Calculated properties

Formula  Space group  System  Theory  Remark  Result
amorphous mixed oxide of indium, gallium and zinc in the atomic proportions 3:2:1  -  Ga atom (bonded to 5 O; to 4 O without the defect; 2.49 Å from the defect) at interstitial H (charge -1; as a hydroxyl; nearest metals Ga at 2.3 Å, In at 2.5 Å, Ga at 2.5 Å, In at 2.6 Å and In at 2.9 Å)  LAK on r2SCAN geometries  such values missed their lab check; a learned potential made the glass; metals trap two of the electrons, and in HSE06 such forms are almost never as stable as charge +1; includes a lasting rearrangement of the glass  gallium-71 quadrupolar coupling C_Q 27.0 MHz
o-ZrO₂ (Pca21) with 12.5 cation % Al filled layer by layer into adjacent cation planes stacked along [001] and compensating vacancies at 3.12% of the O positions  -  Zr₂₈Al₄O₆₂ supercell, cell shape and volume relaxed to zero stress  r2SCAN+rVV10  the polar phase is strongly distorted  cell volume normalized per cation site 33.36 Å3; mean polar off-site displacement of the anion sublattice from fluorite 0.200 Å
diffusion of the interstitial N along the coincidence interface of tetragonal MoSi2(110) with N-terminated TiN(111)  -  coincidence-site match of 4:9 surface cells, θ = 0.1°, TiN strain 0.9%, 0.6%  DFT (PBEsol)  the same calculation in r2SCAN missed its lab check; an idealized interface  segregation energy referenced to the identical defect in bulk MoSi₂ (negative values favor segregation) -2.87 eV
α-Al₂O₃  R3̄c, No. 167  substitutional Si impurity at the Al site, spin state with total moment 1 μB for defect charge 0 and 0 μB for defect charge -1, metastable form of the defect at charge -1  DD-r2SCAN  one charge is never the lowest (negative U)  trap level E_t − E_v (0/-) 8.17 eV; trap depth E_c − E_t (0/-) 1.98 eV